Simulation summary

Formula; System; Functional; Remark; Result
(114)[1-10] Σ9 symmetric tilt grain boundary in fcc copper; -; RPBE; "not checked against measurements; a lower structure may exist; may depend on the cell's size"; work of separation 2.20 J/m²
Σ89 (994)[1-10] symmetric tilt grain boundary in bcc Mo; -; r²SCAN; not checked against measurements; work of separation 4.24 J/m²
the Σ61 (650)[001] symmetric tilt grain boundary in fcc Rh; -; r²SCAN; "not checked against measurements; a lower structure may exist; may depend on the cell's size"; work of separation 4.36 J/m²
WC(31-42) twin GB (WC prototype); -; r²SCAN; not checked against measurements; work of separation 4.68 J/m²
Σ17 (530)[001] symmetric tilt boundary of a rock-salt MgO bicrystal; -; r²SCAN; "not checked against measurements; a lower structure may exist"; work of separation 1.43 J/m²
Σ9 (221)[1-10] symmetric tilt grain boundary in diamond-cubic Si; -; PBEsol; not checked against measurements; work of separation 3.16 J/m²
the Σ7 (321)[-111] symmetric tilt grain boundary in fcc Ir; -; RPBE; not checked against measurements; work of separation 3.86 J/m²
Mo-terminated A15 Mo3Si(001) / 7 O atoms per nm² / Mo2Si-terminated A15 Mo3Si(001) junction; from bottom to top, no twist between close-packed directions; PBEsol; "the same calculation in r2SCAN missed its lab check; an idealized interface"; work of separation (at the weakest cut) 2.50 J/m²
fcc Au Σ3 (11-1)/(-1-15) [1-10] asymmetric tilt grain boundary; -; PBEsol; "not checked against measurements; a lower structure may exist"; work of separation 1.79 J/m²
the Σ25 (430)[001] symmetric tilt grain boundary in CsCl-type IrAl; -; PBEsol; "not checked against measurements; a lower structure may exist; may depend on the cell's size"; work of separation 3.22 J/m²
Σ9 (114)[1-10] symmetric tilt grain boundary in bcc Ta; -; r²SCAN; "not checked against measurements; may depend on the cell's size"; work of separation 4.51 J/m²
the (32-51) twin boundary in WC-type MoP; -; r²SCAN; not checked against measurements; work of separation 3.18 J/m²